Calculated properties

Task: estimate the DFT-PBE result for a neutral Zn vacancy (site 2 of 4) in Zn4CdS4Se (space group Imm2) (cell size N_atoms = 30) (remark: doubtful).
Answer: cell spin magnetic moment 0.450 μ_B and largest single-site spin moment (m_max) 0.092 μ_B

Task: estimate the DFT-PBEsol result for a Ge(001) slab (4.3 Å slab, dangling bonds saturated with H).
Answer: CBM depth below vacuum 3.26 eV

Task: estimate the HSE03 result for ScSbSeTe2 (space group R3m).
Answer: calculated minimum direct energy gap 1.269 eV

Task: estimate the DFT-PBE result for Sn substituting for Ga (site 1 of 2) in Al2GaN3 (space group R3) (1 out of 8).
Answer: substitutional energy 3.48 eV